Formula & Space group & System & Theory & Result \\
\hline
Ag1 Al1 Be1 Te3 & C222₁, No. 20 & carriers: holes & HSE06 & hole mass in HSE06, in the lightest direction 0.36 mₑ; hole mass in HSE06, in the heaviest direction 0.62 mₑ; assured density-of-states mass of the holes in HSE06 0.40 mₑ; complexity factor of the holes in HSE06 0.8; assured complexity factor of the holes in HSE06 0.8; least vertical distance from the holes' band to the next, near its edge, in HSE06 0.10 eV \\
Cu2 Ga1 Pd5 & P4/mmm, No. 123 & - & r2SCAN & formation energy -0.29 eV/atom \\
Ge1 Pa2 Se1(001) & I4₁/amd, No. 141 & - & r2SCAN & adsorption energy of whole H2 in r2SCAN -0.30 eV \\
C1 Hf2(101̄4) & R3̄m, No. 166 & - & r2SCAN & work function 3.72 eV \\